Within r²SCAN+rVV10, Ge2Rb2S5 (C2/c) is found to have an atomic volume of 28.4 Å³/atom.
Ni3Al2Te2 (R-3m) was studied in DFT (PBEsol), where its atomic volume equals 16.8 Å³/atom.
Al8MoW3Zn4 (P21/m) was studied in r²SCAN+D4, where its atomic volume equals 14.5 Å³/atom.
Within r2SCAN meta-GGA, O64RuSn8Zr23 (P-42m) is found to have an atomic volume of 11.2 Å³/atom.